compound; symmetry; system; theory; remark; result
Mg3Y3RhCuZn; P3; -; hybrid DFT (HSE06); -; density of states within about 0.4 eV of the Fermi level 0.661 states/eV per atom
Nb2PtGa3; P6_3/mmc; -; DFT-PBEsol; -; bulk modulus 187 GPa
InGa2AlO6; R-3; (11-20) surface, 7.8 Å film; hybrid DFT (HSE06); -; surface energy 1.23 J/m2
KMgH9C2O10; P-1; neutral O interstitial, 46-atom cell; DFT-PBEsol; -; "net spin moment of the cell 2 μB; largest spin moment on one atom 1.538 μB"
Cs2K2CdP2 (11-20) surface; R-3m; 8.6 Å thick film; DFT-PBEsol; -; surface energy 0.27 J/m2
Cd2Hg3STe4; Cm; -; PET-MAD-S 1.6 (machine-learned potential); without LO-TO splitting; top optical phonon 246 cm-1
Cu2NiO3 (010) surface; Pmmn; 18.7 Å thick film; DFT (r2SCAN); not the ground state; "density of states within about 0.2 eV of the Fermi level 0.374 states/eV per atom; spin polarisation near the Fermi level 5.64 %; largest spin moment on one atom 1.625 μB"
NaNiO2; Pmmn; (100) surface, 7.0 Å film; DFT (r2SCAN); -; net moment 0.44 μB/atom
ScPt2Zn; P4/mmm; neutral Sc vacancy (VSc), 32-atom cell, μi = μi(pure element); DFT-PBEsol; -; defect formation energy 4.21 eV
Au3InSb2 (001) surface; I4/mmm; 8.6 Å thick film; DFT-PBEsol; -; work function 4.63 eV
CaAuZn3 (110) surface; Cmcm; 10.2 Å thick film; DFT (r2SCAN); -; density of states within about 0.2 eV of the Fermi level 0.430 states/eV per atom
Ti5Ru6Zn; C2/m; Hf substituting for Ti (site 2 of 3), 1 in 10; DFT-PBEsol; -; substitution energy 0.14 eV
Ta4NbC5; -; (001) film, about 9 Å thick, with V for the outermost Ta; DFT-PBEsol; -; work function 4.17 eV
Ba8Sr6Ir; R-3; -; DFT-PBEsol; -; "elastic constant C33 25.44 GPa; elastic constant C44 5.66 GPa; Poisson's ratio (Hill average) 0.249; longitudinal speed of sound in a polycrystal 2.302 km/s; transverse speed of sound in a polycrystal 1.330 km/s; elastic Debye temperature 116.8 K"
Ga2AlN2As; Imm2; Mg at the Al position (MgAl), 1/5 substitution; hybrid DFT (HSE06); doubtful: it includes the strain energy of another functional's geometry; substitution energy 0.03 eV
Cu2AgInTiSe4; P-42m; -; DFT-PBEsol; doubtful; "mean electronic relative permittivity 9.870; long-wavelength refractive index (mean over directions) 3.142"
GeSH2; Cm; neutral antisite S on the Ge sublattice (SGe), 36 atoms per supercell; r2SCAN0; doubtful; calculated widest gap near the Fermi level 2.271 eV
Fe3Co3Ni (110) surface; I4mm; 8.7 Å thick film; DFT (r2SCAN); -; "density of states within about 0.2 eV of the Fermi level 0.737 states/eV per atom; spin polarisation near the Fermi level -66.24 %; largest spin moment on one atom 3.203 μB"
Sr3Ti2SnO9; P-3m1; Fe at the Ti position (FeTi), 1/4 substitution; r2SCAN+rVV10; -; "net spin moment of the cell 4 μB; largest spin moment on one atom 3.377 μB"
GaAl2B2As5; R3m; (11-20) surface, 7.5 Å film; rMS-RPBEl; -; calculated band gap 1.04 eV
Ge2STe; P2_1/m; -; DFT (r2SCAN); -; volume 25.1 Å³/atom
LaCuPdSb2; Cmme; Si at the Sb position (SiSb) (4-fold site), 1/12 substitution; hybrid DFT (HSE06); -; substitution energy 0.31 eV
SrAu6Ga4; P-6m2; neutral Au vacancy (4-fold site), 33-atom cell, from the pure elements; DFT-PBEsol; -; defect formation energy 0.87 eV
MgRu6As4; P-6m2; Au substituting for Ru (4-fold site), 1 in 18; DFT-PBEsol; -; density of states within about 0.4 eV of the Fermi level 0.587 states/eV per atom
Cs2AgPbCl6; I4/m; neutral antisite Ag on the Pb sublattice (AgPb), 40-atom cell, μi = μi(pure element); MS-PBEl; doubtful: it includes the strain energy of another functional's geometry; defect formation energy 2.24 eV
Fe4IrAl5; -; (110)-oriented film, ~8 Å thick, outermost Al replaced by Zn; DFT-PBEsol; -; "mean distance to the nearest neighbour 2.495 Å; height between the outermost atoms 7.150 Å; distance from a replaced site to the nearest atom of the rest of the film 2.524 Å"
Hf8Sn (100) surface; I4/mmm; 14.2 Å thick film; hybrid DFT (HSE06); doubtful: it includes the strain energy of another functional's geometry; surface energy 2.13 J/m2
Sc3GaAl4N8; Cm; neutral Cu in an interstitial position (Cu_{i}), 32-atom cell, μi = μi(pure element); r2SCAN+rVV10; -; defect formation energy 5.24 eV
AlGa3Ge4O14; P1; -; DFT-PBEsol; -; energy of formation -1.95 eV/atom
MoO3; P4/nmm; -; PET-OMat-S (machine-learned potential); -; "shear modulus (Hill average) 61.23 GPa; Young's modulus (Hill average) 147.8 GPa; elastic constant C11 262.2 GPa; elastic constant C12 137.2 GPa; elastic constant C13 50.06 GPa; elastic constant C33 51.21 GPa"
HfTi2Te6; P-31m; 2D form, 2-layer slab; rVV10; -; work function 4.99 eV
W2Ir5Pt; Amm2; neutral W vacancy (VW) (site 1 of 2), 32-atom cell, μi = μi(pure element); hybrid DFT (HSE06); doubtful: it includes the strain energy of another functional's geometry; defect formation energy 1.88 eV